Calculated properties

Formula	Symmetry	System	Theory	Result
CuPt-ordered InAs$_{0.5}$Sb$_{0.5}$	-	(11$\bar{2}$0) face, 8.9 Å slab	SevenNet-l3i5 (machine-learned potential)	surface energy 0.30 J/m2
Zn2SSe	P-4m2	neutral Zn vacancy, under +3% of biaxial strain in the (001) plane, 32-atom cell, from the pure elements	PET-OMat-S (machine-learned potential)	defect formation energy 3.57 eV